{"compound": "(11-20) barium nitride hydride surface", "space_group": "No. 164", "system": "3.9 Å thin film", "method": "r2SCAN", "computed smallest direct gap [eV]": 0.902}
{"compound": "TlCu3Se2", "system": "thin film exposing the (100) face, film thickness ~14 Å", "method": "HSE12s", "computed smallest direct gap [eV]": 0.899}
{"compound": "rock-salt GaN", "space_group": "Fm-3m", "method": "WC", "computed smallest direct gap [eV]": 2.748, "lab value": "GaN (2H, P63mc): band gap 3.4 eV"}
{"compound": "Na2CdSnS4", "space_group": "I-4", "system": "(100) surface, 16.1 Å film", "method": "sX-LDA", "computed smallest direct gap [eV]": 2.452}
{"compound": "(100) KPdH surface", "space_group": "No. 63", "system": "10.9 Å thin film", "method": "r²SCAN+SOC", "computed smallest direct gap [eV]": 0.896}
{"compound": "Li2SiO3", "space_group": "Cmc21", "system": "(110) surface, 14.0 Å film", "method": "PBE0@PBE", "computed smallest direct gap [eV]": 6.664}
{"compound": "CaFAt", "space_group": "P4/nmm", "method": "HSE06+D3", "computed smallest direct gap [eV]": 4.157}
{"compound": "Al2BP2As", "space_group": "No. 156", "method": "HSE06", "computed smallest direct gap [eV]": 2.067, "hole eff. mass (directional harmonic avg.) [m_e]": 0.293}